Computed values

a mean-field microkinetic model on rev-vdW-DF2 (worse than guessing on published processes) predicts that thermal atomic layer deposition of Rh on Rh(111) from RhF6 and H2, with RhF6 dosed first (doses: 10 Pa for 2 s then 100 Pa for 10 s, with 5 s purges) (remark: this model missed its lab check; saturation is unsure, as dense layers rebuild the surface; by-products leave only because the model's crowding weakens their binding; self-limited growth) has a net areal density of Rh atoms added per cycle at 300 °C of 0.57 atoms/nm² and a net areal density of Rh atoms added per cycle at 400 °C of 0.82 atoms/nm².